Relaxed structures from a DFT study of Ge on Si's site near the interface of amorphous SiO2 on amorphous InGaZnO4

They can include metastable forms and reference structures, such as a clean host or a free molecule. Learned potentials proposed many of the starting structures, and made any amorphous part.

A periodic cell (Ga20GeIn20O150Si34Zn20), relaxed in HSE06:
245
Lattice="11 0 0 0 11 0 0 0 26.3236" pbc="T T T"
O 6.859 4.663 0.027
Si 9.342 10.072 0.073
O 7.654 9.949 0.172
O 9.798 0.544 0.362
O 6.784 1.833 0.461
O 1.565 7.499 0.527
Zn 8.881 2.134 0.587
O 4.552 3.877 0.626
Zn 0.434 5.822 0.599
Ga 6.294 0.105 0.734
O 2.154 2.5 0.724
O 2.17 10.454 0.826
In 5.372 5.869 0.978
O 9.532 6.076 1.007
O 6.638 7.516 1.127
O 10.02 9.051 1.162
In 8.612 7.636 1.867
Ga 0.94 8.725 1.928
Zn 2.959 3.899 2.005
In 1.907 1.012 2.202
O 9.057 3.223 2.17
O 1.041 4.742 2.2
O 6.036 10.75 2.491
O 4.307 5.45 2.731
Zn 4.599 9.383 2.758
Ga 10.684 3.611 2.873
O 2.721 8.475 2.865
O 10.985 7.495 3.103
O 0.748 10.265 3.12
O 5.977 2.843 3.188
O 0.435 2.008 3.312
O 3.111 2.544 3.45
Zn 7.844 2.499 3.445
O 3.505 10.949 3.372
O 8.164 8.558 3.657
Ga 5.535 4.513 3.815
Zn 3.651 7.012 3.809
O 7.003 5.609 3.934
Zn 0.793 5.909 3.917
Zn 7.408 10.305 3.866
In 5.031 1.207 4.03
O 8.543 0.854 4.229
Ga 2.225 9.869 4.18
O 5.138 8.226 4.306
O 10.349 4.525 4.505
In 10.623 0.627 4.651
In 9.946 8.166 4.78
Zn 6.838 7.398 4.863
O 2.399 6.136 4.969
Ga 2.543 2.202 5.179
O 6.172 10.906 5.282
O 1.72 0.56 5.405
In 8.402 4.943 5.382
O 4.746 4.573 5.477
O 7.281 3.172 5.598
O 2.604 9.015 5.725
O 10.522 9.85 5.715
O 8.582 6.957 5.827
O 4.236 1.872 5.911
Zn 5.069 9.326 6.001
O 0.174 7.024 6.118
O 10.091 1.866 6.307
O 1.854 3.556 6.268
Zn 10.86 3.658 6.343
Ga 3.137 4.973 6.312
In 7.914 1.259 6.356
Ga 1.878 7.526 6.537
Ga 5.641 3.531 6.757
O 6.232 7.959 6.986
O 9.438 4.793 7.291
In 1.989 10.486 7.265
O 2.983 6.379 7.468
Ga 10.003 6.63 7.519
O 8.164 10.529 7.468
O 6.114 1.845 7.611
Zn 10.029 9.835 7.595
O 4.239 10.156 7.573
Ga 4.489 0.978 7.656
O 6.579 4.916 7.693
O 3.978 3.888 7.91
Ga 7.524 8.863 7.911
O 2.729 1.26 8.187
O 1.579 8.625 8.198
Zn 10.345 1.658 8.341
O 9.213 8.134 8.265
O 8.471 2.235 8.448
Zn 5.701 6.634 8.408
Ga 2.378 3.018 8.467
O 0.301 10.985 8.452
Ga 7.956 4.034 8.61
O 0.546 3.256 8.745
O 0.355 6.166 8.793
Ga 6.796 1.491 9.403
In 2.287 6.971 9.415
O 4.348 7.642 9.512
O 6.841 9.129 9.615
O 5.018 0.717 9.681
Ga 10.776 4.681 9.666
In 4.744 9.623 9.722
Zn 4.815 4.085 9.832
O 6.612 3.309 9.935
O 8.944 4.888 9.934
Zn 0.909 9.641 9.993
O 3.106 3.016 10.258
O 6.3 6.143 10.439
O 3.494 5.558 10.575
O 7.655 0.728 10.834
O 2.85 10.121 10.75
In 8.338 9.703 10.911
O 10.298 10.347 10.864
In 3.149 1.118 11.007
O 1.383 7.994 11.102
Ga 7.934 5.835 11.226
O 0.532 4.966 11.329
Ga 4.782 6.734 11.322
O 9.771 2.498 11.449
Zn 2.366 4.283 11.53
O 8.987 7.261 11.685
In 7.744 2.65 11.816
Ga 10.588 0.889 11.866
O 1.286 1.578 12
O 4.749 8.485 12.067
O 5.729 2.492 12.356
In 0.13 6.901 12.356
Zn 10.57 3.83 12.624
O 7.605 4.624 12.577
In 2.697 8.91 12.732
O 7.575 9.483 12.822
O 3.618 1.13 13.071
O 4.576 5.705 13.074
O 9.936 0.033 13.432
O 2.199 6.853 13.383
Si 5.128 1.533 13.545
O 2.468 4.166 13.462
Zn 8.515 7.897 13.536
Ga 5.757 9.19 13.532
O 5.936 0.126 13.674
O 10.251 5.487 13.659
O 10.408 8.375 13.71
Zn 7.916 0.194 13.777
O 1.375 10.119 13.765
In 5.968 4.219 13.89
Si 3.128 5.62 13.894
In 1.92 2.056 14.001
O 8.24 2.091 14.014
O 10.872 2.678 14.155
Si 10.844 9.864 14.16
O 6.669 7.763 14.407
O 4.09 9.211 14.519
O 5.133 2.537 14.78
Si 9.481 2.538 14.982
Si 9.769 5.444 15.198
O 8.665 6.633 15.415
O 9.106 4.015 15.545
O 6.366 5.303 15.517
O 3.426 5.647 15.481
Si 7.019 6.725 15.619
O 10.375 10.013 15.722
O 2.116 1.987 15.97
O 0.043 5.687 16.141
Si 4.069 9.676 16.085
O 9.734 1.536 16.218
O 5.393 10.576 16.29
O 2.761 10.499 16.52
O 7.907 10.766 16.475
Si 9.514 0 16.662
O 4.387 3.727 17.037
Si 3.6 5.112 17.002
O 6.669 7.39 17.044
Si 2.482 0.984 17.141
O 4.234 8.436 17.09
Si 6.52 0.177 17.251
O 6.316 1.774 17.398
O 2.104 4.957 17.622
Si 0.591 5.517 17.635
Si 4.963 2.525 17.918
Si 5.276 7.481 17.865
O 3.795 1.412 18.005
O 4.473 6.092 17.956
O 1.282 0.911 18.22
O 9.932 10.761 18.192
O 0.579 7.003 18.281
O 10.611 4.552 18.493
O 6.48 10.522 18.729
Si 10.934 0.707 19.049
O 10.103 2.074 19.278
O 5.746 8.059 19.31
O 5.352 3.121 19.377
O 2.613 8.103 19.606
Si 1.164 7.389 19.72
Si 10.357 3.581 19.756
Si 5.889 9.578 19.889
O 4.372 9.944 20.338
O 3.12 4.028 20.429
O 0.286 0.043 20.469
O 0.181 8.413 20.487
Si 4.702 3.855 20.638
O 1.339 6.039 20.576
O 0.659 3.527 20.698
O 9.121 4.109 20.679
O 5.269 5.357 20.869
Si 3.346 8.82 20.865
Si 1.778 4.588 21.097
O 6.769 9.717 21.225
Si 0.628 9.731 21.326
O 2.198 9.59 21.7
O 4.049 7.648 21.752
O 4.967 2.976 21.962
Si 5.014 6.396 22.077
Si 8.819 3.962 22.259
O 6.473 6.954 22.436
O 7.542 3.019 22.497
O 1.926 4.731 22.692
O 10.851 9.802 22.718
Si 6.784 10.336 22.737
O 6.1 0.797 22.766
O 8.913 8.025 22.814
Si 6.113 2.389 22.922
O 10.143 3.427 23.009
O 8.529 5.403 22.988
O 8.358 10.587 23.072
Si 7.864 6.875 23.204
O 4.373 5.554 23.333
Si 9.452 9.453 23.391
O 6.117 9.365 23.816
Si 2.921 5.064 23.901
O 5.733 2.809 24.436
Si 10.544 3.467 24.58
O 2.372 6.352 24.733
O 0.711 2.383 24.836
O 2.956 3.697 24.788
O 7.61 6.935 24.813
O 9.702 9.386 24.975
O 2.963 0.933 25.106
O 2.819 9.101 25.069
O 10.874 4.956 25.176
O 9.111 3.208 25.336
Si 2.223 2.375 25.43
In 6.195 8.449 25.601
In 8.701 5.297 25.659
Si 2.752 7.595 25.706
Si 3.167 10.492 25.877
Ge 5.913 3.207 26.1
O 4.307 7.315 26.181
O 4.777 10.325 26.304

A periodic cell (Ga20GeIn20O150Si34Zn20, charge -1, net moment 1 μB), relaxed in HSE06:
245
Lattice="11 0 0 0 11 0 0 0 26.3236" pbc="T T T"
O 6.852 4.672 0.017
Si 9.339 10.066 0.07
O 7.653 9.964 0.152
O 9.808 0.54 0.331
O 6.793 1.84 0.449
O 1.561 7.51 0.514
Zn 8.89 2.129 0.577
O 4.545 3.881 0.616
Zn 0.446 5.823 0.596
Ga 6.294 0.114 0.731
O 2.146 2.51 0.712
O 2.186 10.476 0.815
In 5.37 5.881 0.991
O 9.55 6.071 1.013
O 6.655 7.516 1.119
O 10.009 9.049 1.163
In 8.623 7.617 1.903
Ga 0.924 8.718 1.939
Zn 2.957 3.909 2.007
O 9.058 3.23 2.148
In 1.911 1.018 2.2
O 1.045 4.749 2.194
O 6.033 10.754 2.484
O 4.291 5.449 2.731
Zn 4.597 9.381 2.757
Ga 10.683 3.617 2.864
O 2.697 8.474 2.863
O 10.961 7.495 3.107
O 0.741 10.271 3.113
O 5.976 2.856 3.178
O 0.43 2.011 3.301
O 3.109 2.545 3.443
Zn 7.843 2.502 3.426
O 3.504 10.947 3.37
O 8.156 8.558 3.683
Ga 5.535 4.524 3.814
Zn 3.642 7.015 3.805
O 7.002 5.626 3.93
Zn 0.786 5.913 3.919
Zn 7.402 10.308 3.865
In 5.03 1.216 4.025
O 8.541 0.86 4.216
Ga 2.218 9.873 4.177
O 5.125 8.229 4.302
O 10.352 4.527 4.5
In 10.617 0.63 4.646
In 9.94 8.173 4.801
Zn 6.828 7.402 4.881
O 2.391 6.145 4.973
Ga 2.537 2.21 5.174
O 6.168 10.915 5.283
O 1.715 0.568 5.399
In 8.403 4.944 5.374
O 4.743 4.582 5.477
O 7.268 3.179 5.606
O 2.6 9.022 5.726
O 10.542 9.856 5.729
O 4.228 1.877 5.909
O 8.584 6.954 5.861
Zn 5.057 9.333 5.991
O 0.172 7.026 6.13
In 7.901 1.257 6.346
O 10.082 1.867 6.306
O 1.849 3.559 6.273
Zn 10.853 3.658 6.334
Ga 3.132 4.978 6.311
Ga 1.877 7.531 6.537
Ga 5.64 3.536 6.755
O 6.219 7.958 6.974
O 9.432 4.786 7.303
In 1.972 10.494 7.258
O 2.984 6.384 7.471
Ga 9.985 6.634 7.522
O 8.155 10.531 7.472
Ga 4.481 0.983 7.646
O 6.106 1.845 7.616
Zn 10.019 9.842 7.602
O 4.234 10.16 7.572
O 6.567 4.917 7.71
O 3.974 3.89 7.913
Ga 7.516 8.858 7.898
O 2.725 1.259 8.196
O 1.585 8.63 8.208
Zn 10.339 1.662 8.336
O 9.206 8.142 8.287
Zn 5.685 6.632 8.395
O 8.464 2.23 8.456
Ga 2.373 3.02 8.467
O 0.295 10.99 8.463
Ga 7.959 4.034 8.604
O 0.543 3.253 8.756
O 0.343 6.174 8.805
Ga 6.794 1.486 9.4
In 2.282 6.965 9.416
O 4.346 7.637 9.517
O 6.827 9.124 9.603
O 5.014 0.718 9.691
Ga 10.773 4.681 9.665
In 4.734 9.623 9.699
Zn 4.815 4.088 9.821
O 6.61 3.304 9.943
O 8.94 4.869 9.951
Zn 0.912 9.636 9.983
O 3.106 3.016 10.263
O 6.303 6.142 10.452
O 3.493 5.557 10.586
O 7.655 0.725 10.841
O 2.851 10.116 10.76
In 8.339 9.696 10.875
O 10.303 10.33 10.874
In 3.159 1.115 11
O 1.383 7.99 11.111
Ga 7.935 5.83 11.229
O 0.53 4.96 11.334
Ga 4.783 6.735 11.318
O 9.775 2.485 11.461
Zn 2.365 4.28 11.531
O 8.997 7.25 11.687
In 7.745 2.663 11.795
Ga 10.595 0.876 11.861
O 1.291 1.566 12.006
O 4.747 8.475 12.08
O 5.739 2.492 12.372
In 0.128 6.893 12.353
Zn 10.572 3.82 12.625
O 7.611 4.623 12.589
In 2.695 8.905 12.72
O 7.571 9.479 12.794
O 3.625 1.127 13.075
O 4.578 5.7 13.085
O 9.947 0.029 13.439
O 2.197 6.848 13.393
O 2.47 4.161 13.469
Zn 8.516 7.906 13.519
Ga 5.762 9.188 13.525
Si 5.133 1.529 13.553
O 5.942 0.122 13.683
Zn 7.924 0.201 13.709
O 10.251 5.478 13.663
O 10.407 8.367 13.72
O 1.382 10.105 13.782
In 5.969 4.215 13.888
Si 3.129 5.616 13.897
In 1.925 2.051 13.996
O 8.245 2.086 14.017
O 10.879 2.677 14.165
Si 10.848 9.855 14.165
O 6.691 7.773 14.416
O 4.1 9.208 14.526
O 5.135 2.531 14.791
Si 9.484 2.529 14.983
Si 9.773 5.433 15.201
O 8.675 6.621 15.436
O 6.365 5.307 15.515
O 3.424 5.648 15.488
O 9.112 4.005 15.556
Si 7.031 6.724 15.621
O 10.379 10.003 15.729
O 2.122 1.98 15.97
O 0.054 5.676 16.137
Si 4.077 9.674 16.085
O 9.737 1.527 16.223
O 5.396 10.581 16.3
O 2.768 10.493 16.529
O 7.913 10.755 16.5
Si 9.518 10.992 16.665
O 4.391 3.729 17.041
Si 3.605 5.115 17.005
O 6.678 7.386 17.049
Si 2.491 0.981 17.14
O 4.244 8.436 17.095
Si 6.525 0.178 17.257
O 6.325 1.777 17.402
O 2.112 4.959 17.634
Si 0.598 5.515 17.631
Si 4.971 2.526 17.916
Si 5.285 7.48 17.866
O 3.804 1.413 18.005
O 4.479 6.093 17.961
O 1.297 0.908 18.227
O 9.948 10.752 18.194
O 0.577 7.004 18.274
O 10.617 4.55 18.489
O 6.476 10.53 18.738
Si 10.946 0.702 19.048
O 10.114 2.069 19.271
O 5.754 8.06 19.312
O 5.356 3.121 19.377
O 2.612 8.105 19.599
Si 10.364 3.576 19.75
Si 1.163 7.39 19.712
Si 5.891 9.578 19.892
O 4.372 9.94 20.34
O 3.125 4.035 20.427
O 0.292 0.044 20.472
O 0.18 8.415 20.48
Si 4.706 3.855 20.639
O 1.337 6.04 20.565
O 0.666 3.527 20.692
O 9.12 4.096 20.662
O 5.279 5.354 20.868
Si 3.347 8.815 20.862
Si 1.781 4.593 21.094
O 6.774 9.72 21.224
Si 0.628 9.729 21.326
O 4.047 7.64 21.741
O 2.199 9.583 21.698
O 4.965 2.971 21.958
Si 5.019 6.394 22.076
Si 8.817 3.962 22.245
O 6.473 6.961 22.431
O 7.541 3.018 22.483
O 1.926 4.744 22.685
O 10.854 9.798 22.717
Si 6.791 10.337 22.738
O 6.104 0.797 22.76
O 8.913 8.029 22.796
Si 6.114 2.39 22.922
O 8.528 5.411 22.943
O 10.142 3.43 22.995
O 8.366 10.59 23.066
Si 7.869 6.875 23.194
O 4.374 5.551 23.325
Si 9.452 9.449 23.39
O 6.128 9.359 23.808
Si 2.919 5.077 23.9
O 5.736 2.813 24.43
Si 10.543 3.476 24.568
O 2.375 6.374 24.715
O 0.712 2.392 24.815
O 2.951 3.71 24.78
O 7.624 6.929 24.8
O 9.7 9.371 24.971
O 2.962 0.948 25.084
O 2.819 9.116 25.058
O 10.876 4.965 25.159
O 9.112 3.212 25.323
Si 2.219 2.384 25.423
In 6.205 8.453 25.605
In 8.702 5.299 25.68
Si 2.753 7.611 25.702
Si 3.173 10.51 25.864
Ge 5.91 3.213 26.102
O 4.306 7.326 26.175
O 4.786 10.347 26.272

A periodic cell (Ga40GeIn40O300Si69Zn40), relaxed in HSE06:
490
Lattice="11 11 0 -11 11 0 0 0 26.3236" pbc="T T T"
O -4.133 15.661 0.047
Si -1.666 10.056 0.078
Si 9.324 10.097 0.081
O -3.354 9.923 0.177
O 7.635 9.994 0.167
O -1.221 11.531 0.37
O 9.777 11.567 0.386
O 6.725 12.907 0.413
O 1.561 7.501 0.523
O -4.221 12.825 0.451
O 1.563 18.499 0.525
Zn -2.15 2.159 0.583
Zn 0.437 5.815 0.589
Zn -2.121 13.132 0.585
O 4.651 14.76 0.554
O -6.447 14.885 0.625
Zn 0.435 16.819 0.601
O 2.164 2.497 0.72
Ga -4.704 11.097 0.732
Ga 6.278 11.169 0.717
O 2.168 13.513 0.723
O -8.838 10.452 0.82
O 2.165 10.467 0.817
In -5.611 5.795 0.914
In 5.379 5.878 0.98
O -1.47 6.059 0.985
O -1.467 17.076 1.008
O -4.356 7.448 1.102
O 6.643 7.528 1.136
O -0.985 9.035 1.163
O -0.995 20.067 1.162
In -2.391 7.609 1.862
Ga 0.933 8.715 1.929
In -2.379 18.636 1.872
Ga 0.94 19.729 1.921
Zn 2.964 3.899 2.002
Zn 2.991 14.881 1.984
O -1.951 3.23 2.174
O 1.043 4.739 2.196
In -9.092 12.012 2.198
In 1.912 12.012 2.199
O -1.94 14.216 2.17
O 1.046 15.739 2.195
O -4.959 10.746 2.49
O 6.041 10.784 2.476
O 4.312 5.452 2.73
Zn 4.612 9.391 2.743
O 4.314 16.407 2.674
Zn -6.398 9.38 2.755
Ga -0.317 3.609 2.868
O -8.278 8.47 2.855
O 2.721 8.473 2.856
Ga -0.31 14.61 2.868
O -0.02 7.483 3.099
O -10.249 10.263 3.119
O 0.748 10.259 3.117
O -0.02 18.498 3.094
O -5.02 13.842 3.186
O 5.987 13.837 3.192
O 0.434 2.005 3.305
O 0.44 13.004 3.308
O -7.493 10.947 3.362
O 3.509 10.942 3.366
O -7.886 13.543 3.447
Zn -3.153 13.496 3.447
O 3.119 13.536 3.443
Zn 7.852 13.499 3.459
O -2.838 8.549 3.645
O 8.166 8.563 3.66
Zn 3.655 7.017 3.803
Ga -5.461 15.512 3.812
Ga 5.544 15.507 3.801
Zn 3.657 17.989 3.763
O -3.991 5.606 3.924
Zn 0.799 5.903 3.915
Zn -3.59 10.297 3.866
Zn 7.409 10.311 3.851
O -3.994 16.611 3.934
Zn 0.795 16.91 3.907
In -5.966 12.203 4.026
In 5.032 12.206 4.023
Ga -8.769 9.864 4.173
Ga 2.229 9.861 4.171
O -2.457 11.848 4.231
O 8.552 11.851 4.233
O -5.865 8.206 4.289
O 5.143 8.233 4.293
O -0.647 4.522 4.502
O -0.648 15.524 4.499
In -0.373 11.623 4.646
In -0.369 0.626 4.652
In -1.055 8.162 4.775
In -1.048 19.17 4.779
Zn -4.163 7.393 4.854
Zn 6.842 7.401 4.86
O 2.412 17.134 4.945
O 2.404 6.138 4.965
Ga -8.45 13.204 5.178
Ga 2.547 13.2 5.173
O -4.837 10.891 5.275
O 6.175 10.904 5.274
In -2.594 4.944 5.379
O -9.272 11.56 5.401
O 1.724 11.558 5.399
In -2.594 15.943 5.378
O -6.249 15.574 5.474
O 4.752 15.575 5.462
O -3.715 14.171 5.593
O 7.289 14.171 5.596
O -8.379 9.016 5.719
O 2.606 9.012 5.72
O -0.478 9.846 5.709
O -0.456 20.847 5.717
O -2.421 6.957 5.821
O -2.409 17.957 5.824
O -6.756 12.873 5.907
O 4.241 12.874 5.906
Zn -5.942 9.313 5.992
Zn 5.075 9.328 5.993
O 0.175 7.023 6.115
O 0.186 18.019 6.106
O -0.902 1.865 6.307
O 1.859 3.558 6.264
Zn -0.136 3.657 6.34
Ga 3.142 4.975 6.308
O -0.903 12.865 6.301
O 1.858 14.558 6.256
Zn -0.135 14.657 6.334
Ga 3.141 15.975 6.295
In -3.078 12.261 6.356
In 7.92 12.257 6.356
Ga 1.879 7.525 6.533
Ga 1.887 18.529 6.527
Ga 5.642 14.529 6.748
Ga -5.356 14.53 6.754
O -4.77 7.957 6.978
O 6.237 7.957 6.977
O -1.559 4.793 7.287
In -9.007 10.488 7.261
In 1.992 10.485 7.259
O -1.556 15.791 7.285
O 2.985 6.379 7.466
Ga -0.993 6.629 7.519
O -2.834 10.526 7.459
O 8.173 10.522 7.457
O 2.989 17.379 7.455
Ga -0.989 17.628 7.509
Zn -0.969 9.833 7.59
O -6.758 10.154 7.571
O 4.244 10.156 7.566
O -4.88 12.843 7.607
O 6.119 12.844 7.606
Zn -0.962 20.832 7.595
O -4.419 4.914 7.687
Ga -6.505 11.976 7.652
Ga 4.493 11.978 7.651
O -4.416 15.916 7.688
Ga -3.477 8.862 7.902
Ga 7.531 8.859 7.904
O -7.017 14.888 7.909
O 3.982 14.888 7.901
O 1.582 8.624 8.194
O -8.266 12.262 8.18
O 2.732 12.261 8.177
O 1.583 19.623 8.189
Zn -0.65 1.657 8.34
O -1.788 8.133 8.259
Zn -0.649 12.658 8.336
O -1.78 19.13 8.258
Zn -5.298 6.632 8.401
Zn 5.705 6.634 8.405
O 0.304 10.983 8.445
O -2.523 13.234 8.444
O 8.475 13.233 8.445
Ga 2.383 3.018 8.466
O -10.692 10.985 8.452
Ga 2.383 14.019 8.461
Ga -3.042 4.033 8.605
Ga -3.039 15.034 8.606
O 0.55 3.258 8.742
O 0.551 14.257 8.739
O 0.358 6.166 8.793
O 0.362 17.164 8.785
In 2.29 6.972 9.413
Ga -4.202 12.492 9.401
Ga 6.797 12.492 9.4
In 2.291 17.97 9.406
O -6.65 7.641 9.505
O 4.353 7.643 9.508
O -4.157 9.132 9.608
O 6.846 9.13 9.607
Ga -0.221 4.681 9.665
In -6.254 9.623 9.717
In 4.747 9.624 9.716
O -5.98 11.718 9.678
O 5.019 11.718 9.675
Ga -0.22 15.682 9.661
Zn -6.181 15.085 9.831
Zn 4.818 15.085 9.825
O -2.054 4.888 9.93
O -4.384 14.31 9.932
O 6.614 14.309 9.931
O -2.052 15.889 9.929
Zn 0.913 9.643 9.989
Zn 0.915 20.642 9.992
O -7.892 14.016 10.258
O 3.109 14.015 10.252
O -4.696 6.145 10.436
O -4.697 17.145 10.438
O 3.498 5.559 10.575
O 3.498 16.557 10.569
O -8.146 10.122 10.748
O 2.854 10.123 10.747
O -3.341 11.729 10.831
O 7.657 11.728 10.83
In -2.659 9.705 10.905
In 8.34 9.704 10.907
O -0.699 10.349 10.859
O 10.301 10.348 10.86
In -7.847 12.119 11.008
In 3.153 12.119 11.008
O 1.386 7.996 11.1
O 1.389 18.992 11.098
Ga -3.062 5.835 11.222
Ga -3.062 16.835 11.222
O 0.535 4.966 11.328
Ga -6.215 6.733 11.318
Ga 4.786 6.736 11.321
O 0.535 15.967 11.325
O -1.227 2.498 11.446
O -1.226 13.499 11.447
Zn 2.37 4.285 11.531
Zn 2.37 15.283 11.526
O -2.01 7.261 11.681
O -2.01 18.261 11.682
In -3.253 13.652 11.814
In 7.745 13.651 11.813
Ga -0.409 0.89 11.863
Ga -0.408 11.89 11.864
O 1.288 1.579 11.999
O 1.289 12.579 11.999
O -6.249 8.483 12.063
O 4.751 8.485 12.068
In 0.134 6.901 12.354
O -5.269 13.495 12.354
O 5.731 13.493 12.357
In 0.135 17.9 12.353
Zn -0.431 3.831 12.622
O -3.392 4.625 12.574
Zn -0.425 14.83 12.622
O -3.392 15.626 12.575
In -8.299 8.907 12.731
In 2.7 8.911 12.732
O -3.423 9.484 12.816
O 7.575 9.482 12.817
O 4.579 5.708 13.075
O -7.379 12.134 13.072
O 3.621 12.13 13.072
O 4.578 16.704 13.072
O 2.201 6.855 13.381
O -1.062 11.034 13.429
O 9.938 11.033 13.427
O 2.203 17.851 13.386
O 2.472 4.169 13.463
Zn -2.483 7.898 13.532
Ga -5.239 9.192 13.527
Ga 5.758 9.192 13.534
Si -5.868 12.536 13.543
Si 5.131 12.536 13.547
O 2.47 15.164 13.457
Zn -2.484 18.897 13.533
O -0.748 5.489 13.658
O -0.59 8.376 13.708
O -5.061 11.128 13.67
O 5.938 11.128 13.675
O -0.743 16.488 13.658
O -0.591 19.375 13.706
O -9.623 10.117 13.761
O 1.377 10.12 13.764
Zn -3.082 11.195 13.773
Zn 7.918 11.193 13.771
Si 3.131 5.623 13.895
In -5.027 15.223 13.89
In 5.972 15.222 13.89
Si 3.131 16.616 13.894
In 1.922 2.061 14.001
O -2.756 13.092 14.012
In 1.924 13.057 14.001
O 8.242 13.09 14.011
O -0.128 2.679 14.152
Si -0.154 9.865 14.159
O -0.124 13.679 14.153
Si -0.155 20.863 14.156
O -4.326 7.767 14.407
O 6.674 7.771 14.415
O -6.905 9.215 14.515
O 4.092 9.212 14.523
O -5.861 13.54 14.779
O 5.133 13.542 14.781
Si -1.518 2.538 14.979
Si -1.516 13.54 14.979
Si -1.231 5.442 15.197
Si -1.227 16.445 15.197
O -2.332 6.633 15.418
O -2.33 17.634 15.415
O -1.896 4.014 15.541
O -4.633 5.307 15.516
O 3.427 5.656 15.482
O -1.89 15.016 15.543
O -4.632 16.309 15.517
O 3.433 16.63 15.482
Si -3.978 6.729 15.62
Si -3.975 17.73 15.624
O -0.625 10.014 15.719
O -0.628 21.011 15.716
O -8.89 12.992 15.971
O 2.127 12.99 15.97
O 0.044 5.679 16.14
Si -6.928 9.683 16.079
Si 4.072 9.681 16.088
O 0.046 16.688 16.142
O -1.265 1.535 16.215
O -1.261 12.538 16.216
O -5.604 10.583 16.288
O 5.392 10.59 16.288
O -8.237 10.505 16.511
O 2.761 10.499 16.525
O -3.092 10.772 16.473
O 7.906 10.769 16.477
Si -1.485 11.002 16.659
Si 9.514 10.999 16.658
Si 3.602 5.122 17.004
O -4.331 7.394 17.044
O -6.613 14.735 17.034
Si 3.604 16.11 17.009
O 6.678 7.391 17.052
O -6.764 8.443 17.085
O 4.247 8.446 17.097
Si -8.519 11.988 17.139
Si 2.483 11.987 17.145
O 4.401 14.731 17.072
Si -4.479 11.185 17.249
Si 6.52 11.182 17.253
O -4.684 12.782 17.394
O 6.318 12.778 17.41
O 2.108 4.968 17.628
Si 0.589 5.512 17.636
O 2.106 15.954 17.625
Si 0.594 16.517 17.636
Si -5.724 7.49 17.863
Si 5.285 7.487 17.873
Si -6.037 13.532 17.914
Si 4.966 13.519 17.945
O 4.478 6.1 17.959
O -7.204 12.419 18
O 3.795 12.41 18.014
O 4.469 17.104 17.956
O -1.067 10.763 18.19
O 9.935 10.754 18.186
O -9.713 11.905 18.223
O 1.279 11.919 18.219
O 0.558 6.997 18.285
O 0.583 18.004 18.283
O -0.386 4.537 18.49
O -0.391 15.556 18.494
O -4.517 10.533 18.729
O 6.474 10.525 18.729
Si -0.062 0.696 19.048
Si -0.069 11.712 19.048
O -0.893 2.061 19.283
O -5.255 8.072 19.308
O 5.753 8.067 19.32
O -0.905 13.077 19.277
O -5.651 14.127 19.374
O 5.354 14.084 19.42
O 2.596 8.095 19.603
O 2.615 19.12 19.601
Si 1.145 7.385 19.722
Si 1.177 18.384 19.72
Si -0.636 3.569 19.757
Si -0.651 14.585 19.756
Si -5.112 9.59 19.888
Si 5.875 9.591 19.893
O 4.348 9.943 20.321
O -6.63 9.96 20.334
O 3.127 4.049 20.437
O 0.165 8.415 20.485
O -10.718 11.022 20.464
O 0.283 11.046 20.468
O 3.118 14.969 20.456
O 0.189 19.388 20.508
O 1.317 6.038 20.584
Si -6.293 14.861 20.639
O 1.384 17.027 20.555
O 0.67 3.519 20.694
O -1.875 4.093 20.681
O 0.648 14.529 20.7
Si 4.702 14.835 20.671
O -1.885 15.117 20.681
O 5.287 5.358 20.871
Si -7.652 8.833 20.862
Si 3.333 8.815 20.857
O 5.24 16.353 20.861
Si 1.776 4.592 21.102
Si 1.782 15.572 21.097
O -4.239 9.731 21.23
O 6.733 9.768 21.239
Si 0.617 9.732 21.324
Si 0.627 20.719 21.333
O 4.045 7.647 21.741
O -6.941 7.663 21.743
O -8.8 9.592 21.706
O 2.187 9.582 21.698
O -6.027 13.971 21.956
O 4.982 14.004 22.025
Si -5.99 6.4 22.067
Si 5.017 6.401 22.073
Si -2.165 3.957 22.264
Si -2.185 14.967 22.262
O -4.519 6.935 22.414
O 6.47 6.97 22.437
O -3.452 14.009 22.495
O 7.555 14.025 22.531
O 1.923 4.735 22.697
O -0.159 9.806 22.717
Si -4.224 10.335 22.747
O 1.917 15.732 22.691
O -0.151 20.8 22.724
O -2.095 8.025 22.817
Si 6.774 10.361 22.76
O -4.908 11.796 22.798
O -2.091 19.031 22.827
O 6.097 11.826 22.857
Si -4.885 13.392 22.926
O -0.834 3.423 23.003
O -2.448 5.404 22.985
Si 6.126 13.421 22.991
O -0.858 14.437 23.012
O -2.488 16.405 22.995
O -2.65 10.586 23.083
O 8.356 10.598 23.064
Si -3.136 6.866 23.196
Si -3.144 17.883 23.213
O 4.374 5.556 23.326
O 4.365 16.572 23.329
Si -1.555 9.452 23.394
Si 9.445 9.464 23.395
O -4.886 9.349 23.817
O 6.119 9.368 23.825
Si 2.926 5.065 23.902
Si 2.915 16.073 23.895
O -5.262 13.84 24.433
O 5.792 13.87 24.515
Si -0.432 3.456 24.573
Si -0.455 14.473 24.582
O 2.385 6.353 24.739
O 2.356 17.357 24.724
O 0.731 2.368 24.825
O 2.967 3.695 24.784
O -3.406 6.908 24.803
O 0.716 13.395 24.842
O 2.958 14.713 24.788
O -3.4 17.939 24.822
O -1.302 9.377 24.977
O -1.312 20.415 24.981
O -8.171 9.093 25.073
O 2.822 9.107 25.07
O -8.015 11.928 25.11
O 2.962 11.943 25.096
O -0.106 4.945 25.171
O -0.13 15.964 25.176
O -1.865 3.193 25.322
O -1.887 14.209 25.338
Si 2.239 2.37 25.427
Si 2.233 13.387 25.428
In -2.298 5.274 25.639
In -4.809 8.429 25.602
In 6.197 8.474 25.619
Si 2.756 7.601 25.71
In -2.3 16.301 25.659
Si 2.752 18.586 25.705
Si -7.829 10.484 25.88
Si 3.165 10.504 25.872
Ge -5.085 14.211 26.104
Si 5.955 14.217 26.083
O -6.695 7.279 26.173
O 4.309 7.328 26.194
O -4.127 4.56 26.302
O -6.222 10.305 26.317
O 4.774 10.344 26.306
